Simulation summary

V2IrRh [Cmmm], 1 + 1 superlattice by r2SCAN -> formation energy per atom -0.53 eV/atom
HfTiV4Mo2N4 [Pmm2, no. 25], 1/1 superlattice by PET-OMAD-S (machine-learned potential) -> formation energy per atom -0.93 eV/atom
Y2SnGe [C2/m], 4 + 4 superlattice by r2SCAN -> calculated E_g 0.00 eV
V4W2MnFe [Pmm2, no. 25] by r2SCAN (remark: doubtful: the cells may be in different spin or electronic states, so their differences needn't come from the stated change) -> volume 13.6 Å^3/atom